Sn3SiGe4 (Cm) was studied in PBE0 (remark: doubtful: the k-mesh, or the interpolation on it, may be too coarse), where its theoretical direct band gap equals 0.465 eV. NbHfSr2O6 (P4/mmm, no. 123) was studied in PBE, where its total density of states (TDOS) at EF equals 0.237 states/eV per atom. InAlV6 (Pm-3, no. 200) was studied in SevenNet-l3i5 (machine-learned potential), where its isotropic aggregate VP equals 5.287 km s⁻¹, its isotropic aggregate VS equals 2.046 km s⁻¹ and its Debye temperature ΘD from the average sound velocity equals 280.9 K. Cd4SeTe3 (P-4m2, no. 115) (fixed Hg4SeTe3 cell) was studied in MACE-MPA-0 (machine-learned potential), where its B0 equals 32 GPa. InAlN2 (P3m1) was studied in SevenNet-0 (machine-learned potential), where its volume per atom equals 13.3 Å³ per atom. In the lab, GaN (P63mc) shows a hole mass of 0.6 m_e (300 K). GaN (P63/mmc, no. 194) was studied in LDA, where its harmonic average of the effective mass of holes over crystal directions equals 1.550 m₀. B2NP (P-6m2) (at 2 GPa) was studied in HSE06, where its theoretical VBM–CBM gap equals 0.74 eV. Within PBE+U, MgFe3Hg3O8 (C2/m) is found to have a formation energy per atom of -1.21 eV per atom.